Calculated properties

formula & space group & theory & result \\
\hline
NbF & C2/m & PET-MAD, harmonic, on a structure that the potential relaxed and DFT didn't & frequency of the softest zone-centre optic mode with a machine-learning interatomic potential (negative when imaginary) 13 cm^-1; highest zone-centre mode wavenumber from an ML force field neglecting LO/TO splitting 567 cm^-1; lowest cell-doubling zone-boundary phonon frequency (MLIP, imaginary modes shown as negative) -35 cm^-1; largest imaginary phonon frequency from a machine-learning potential (given as negative, 0 if none) -35 cm^-1; MLIP maximum phonon frequency 567 cm^-1 \\
TiAsO3 & C2 & PET-MAD, harmonic, on a structure that the potential relaxed and DFT didn't & frequency of the softest zone-centre optic mode with a machine-learning interatomic potential (negative when imaginary) 7 cm^-1; highest zone-centre mode wavenumber from an ML force field neglecting LO/TO splitting 864 cm^-1; lowest cell-doubling zone-boundary phonon frequency (MLIP, imaginary modes shown as negative) -23 cm^-1; largest imaginary phonon frequency from a machine-learning potential (given as negative, 0 if none) -23 cm^-1; MLIP maximum phonon frequency 864 cm^-1 \\
Y5Si2 & C2/m & PET-OMat, harmonic, on a structure that the potential relaxed and DFT didn't & frequency of the softest zone-centre optic mode with a machine-learning interatomic potential (negative when imaginary) 80 cm^-1; highest zone-centre mode wavenumber from an ML force field neglecting LO/TO splitting 273 cm^-1; lowest cell-doubling zone-boundary phonon frequency (MLIP, imaginary modes shown as negative) 34 cm^-1; largest imaginary phonon frequency from a machine-learning potential (given as negative, 0 if none) 0 cm^-1; MLIP maximum phonon frequency 283 cm^-1; mean phonon frequency ⟨ω⟩ (MLIP) 143 cm^-1 \\
YVCo3 & Pmmn & PET-OMat, harmonic, on a structure that the potential relaxed and DFT didn't & frequency of the softest zone-centre optic mode with a machine-learning interatomic potential (negative when imaginary) 30 cm^-1; highest zone-centre mode wavenumber from an ML force field neglecting LO/TO splitting 296 cm^-1; lowest cell-doubling zone-boundary phonon frequency (MLIP, imaginary modes shown as negative) 14 cm^-1; largest imaginary phonon frequency from a machine-learning potential (given as negative, 0 if none) 0 cm^-1; MLIP maximum phonon frequency 313 cm^-1; mean phonon frequency ⟨ω⟩ (MLIP) 170 cm^-1 \\
BaNi2Cl6 & P2_1/c & PET-OMat, harmonic, on a structure that the potential relaxed and DFT didn't & frequency of the softest zone-centre optic mode with a machine-learning interatomic potential (negative when imaginary) 29 cm^-1; highest zone-centre mode wavenumber from an ML force field neglecting LO/TO splitting 259 cm^-1; lowest cell-doubling zone-boundary phonon frequency (MLIP, imaginary modes shown as negative) 18 cm^-1; largest imaginary phonon frequency from a machine-learning potential (given as negative, 0 if none) 0 cm^-1; MLIP maximum phonon frequency 259 cm^-1; mean phonon frequency ⟨ω⟩ (MLIP) 154 cm^-1 \\
Ca2Cu2Te3 & C2/m & PET-MAD, harmonic, on a structure that the potential relaxed and DFT didn't & frequency of the softest zone-centre optic mode with a machine-learning interatomic potential (negative when imaginary) -35 cm^-1; highest zone-centre mode wavenumber from an ML force field neglecting LO/TO splitting 244 cm^-1; lowest cell-doubling zone-boundary phonon frequency (MLIP, imaginary modes shown as negative) -35 cm^-1; largest imaginary phonon frequency from a machine-learning potential (given as negative, 0 if none) -35 cm^-1; MLIP maximum phonon frequency 245 cm^-1 \\
Cu3SiTe & Cmcm & PET-MAD, harmonic, on a structure that the potential relaxed and DFT didn't & frequency of the softest zone-centre optic mode with a machine-learning interatomic potential (negative when imaginary) -41 cm^-1; highest zone-centre mode wavenumber from an ML force field neglecting LO/TO splitting 304 cm^-1; lowest cell-doubling zone-boundary phonon frequency (MLIP, imaginary modes shown as negative) -42 cm^-1; largest imaginary phonon frequency from a machine-learning potential (given as negative, 0 if none) -42 cm^-1; MLIP maximum phonon frequency 304 cm^-1 \\
Be2SiON2 & Cmc21 & a learned potential, harmonic, on a structure that the potential relaxed and DFT didn't & frequency of the softest zone-centre optic mode with a machine-learning interatomic potential (negative when imaginary) 258 cm^-1; highest zone-centre mode wavenumber from an ML force field neglecting LO/TO splitting 1012 cm^-1; lowest cell-doubling zone-boundary phonon frequency (MLIP, imaginary modes shown as negative) 135 cm^-1; largest imaginary phonon frequency from a machine-learning potential (given as negative, 0 if none) 0 cm^-1; MLIP maximum phonon frequency 1185 cm^-1; mean phonon frequency ⟨ω⟩ (MLIP) 633 cm^-1 \\
AgSbTe3 & C2/m & PET-MAD, harmonic, on a structure that the potential relaxed and DFT didn't & frequency of the softest zone-centre optic mode with a machine-learning interatomic potential (negative when imaginary) -22 cm^-1; highest zone-centre mode wavenumber from an ML force field neglecting LO/TO splitting 164 cm^-1; lowest cell-doubling zone-boundary phonon frequency (MLIP, imaginary modes shown as negative) -23 cm^-1; largest imaginary phonon frequency from a machine-learning potential (given as negative, 0 if none) -23 cm^-1; MLIP maximum phonon frequency 167 cm^-1 \\
LaHfFe2 & P2/m & PET-OMat, harmonic, on a structure that the potential relaxed and DFT didn't & frequency of the softest zone-centre optic mode with a machine-learning interatomic potential (negative when imaginary) 10 cm^-1; highest zone-centre mode wavenumber from an ML force field neglecting LO/TO splitting 333 cm^-1; lowest cell-doubling zone-boundary phonon frequency (MLIP, imaginary modes shown as negative) 4 cm^-1; largest imaginary phonon frequency from a machine-learning potential (given as negative, 0 if none) 0 cm^-1; MLIP maximum phonon frequency 333 cm^-1; mean phonon frequency ⟨ω⟩ (MLIP) 142 cm^-1 \\
InGe3N5 & Pm & PET-MAD, harmonic, on a structure that the potential relaxed and DFT didn't & frequency of the softest zone-centre optic mode with a machine-learning interatomic potential (negative when imaginary) 67 cm^-1; highest zone-centre mode wavenumber from an ML force field neglecting LO/TO splitting 931 cm^-1; lowest cell-doubling zone-boundary phonon frequency (MLIP, imaginary modes shown as negative) 36 cm^-1; largest imaginary phonon frequency from a machine-learning potential (given as negative, 0 if none) 0 cm^-1; MLIP maximum phonon frequency 932 cm^-1; mean phonon frequency ⟨ω⟩ (MLIP) 436 cm^-1 \\
CrIr2Ag & P4/mmm & PET-OMat, harmonic, on a structure that the potential relaxed and DFT didn't & frequency of the softest zone-centre optic mode with a machine-learning interatomic potential (negative when imaginary) 12 cm^-1; highest zone-centre mode wavenumber from an ML force field neglecting LO/TO splitting 297 cm^-1; lowest cell-doubling zone-boundary phonon frequency (MLIP, imaginary modes shown as negative) 4 cm^-1; largest imaginary phonon frequency from a machine-learning potential (given as negative, 0 if none) 0 cm^-1; MLIP maximum phonon frequency 297 cm^-1; mean phonon frequency ⟨ω⟩ (MLIP) 143 cm^-1 \\